First-principles data

At the r2SCAN meta-GGA level, O on C's site with added H near the interface of nitrided SiO2 on the polar faces of 4H-SiC (0.9 Å into the 4H-SiC from interface 1, the Si face, (0001), of 4H-SiC against nitrided SiO2) (remark: one site in one model; not checked against measurements) shows a binding energy (positive if bound) relative to interstitial H 4.9 Å into the 4H-SiC (Fermi level at the VBM of 4H-SiC) of 0.67 eV, a binding energy (positive if bound) relative to interstitial H 4.9 Å into the 4H-SiC (Fermi level at mid-gap of 4H-SiC) of 2.61 eV and a binding energy (positive if bound) relative to interstitial H 4.9 Å into the 4H-SiC (Fermi level at the CBM of 4H-SiC) of 1.37 eV.